formula; space group; case; method; volume [Å³/atom]
KIn2TaSe4; I-42m; -; N12; 30.5
Zr8AlIn; P4/m; -; TM; 21.9
SrGa2Se2Te2; Cccm; -; PBEsol; 29.3
MgTaVO2F8; Cm; -; PET-OMat-S+D3(BJ) (machine-learned potential); 15.1
magnesium sesquicarbide; C2/m; +2.4% axial strain in the [001] direction; HSE06; 10.9
BeCdGeS3O; P1; (010) in-plane biaxial strain of -1%; r²SCAN; 18.5
CaSn2Se2S; Amm2; -; HISS; 26.0
Mg2Zn3Se4Te; Imm2; under 6 GPa; PBEsol; 22.8
Ti2Ge5C7; R3m; -1.2% biaxial strain in the (0001) plane; r2SCAN+D3(BJ)-ATM; 12.0
L12 Pt3Ni; Pm-3m; -; PBEsol; 14.0
TiNbCo10; C2/m; -; SevenNet-0 (machine-learned potential); 11.5
Ni4Sn5Ge3; P-43m; +0.8% axial strain in the [001] direction; LDA; 17.6